Simulation summary

Crystal	Space group	Theory	Remark	Mixing energy relative to CaPb4S5 and CaSn4S5 in the Immm structure [meV/atom]
CaSnPb3S5	Imm2	HISS	doubtful: it includes the strain energy of another functional's geometry	3.197
CaSn3PbS5	Imm2	HISS	doubtful: it includes the strain energy of another functional's geometry	-1.229